[r2SCAN+U fit to orders, mean field] tetragonal Cs₂MgMnF₆ (space group P4/mmm, no. 123), transition: Néel: mean-field T_N from exchange constants fitted to magnetic orderings = 29 K
[r2SCAN+U fit to orders] orthorhombic FeOF (space group Pmn2₁, no. 31), transition: Néel: mean-field T_N from exchange constants fitted to magnetic orderings = 693 K, Weiss temperature θ from a fit to spin-configuration energies = -1204 K